Simulation summary

Crystal, Symmetry, Case, Method, Remark, Surface energy γ [J m⁻²]
orthorhombic ordered ThSi0.5Ge0.5(010) surface, #26, 17.6 Å thick, DFT-PBEsol, -, 1.57
NbVC, P3m1, "(11-20) surface, 4.5 Å film", DFT (LDA), -, 3.62
trigonal InAl2P2As(11-20) surface, #156, 4.0 Å thick, MACE-MPA-0 (machine-learned potential), -, 0.57
chalcopyrite BeSiN2, I-42d, "(110) surface, 5.8 Å film", rSCAN, doubtful: it includes the strain energy of another functional's geometry, 2.58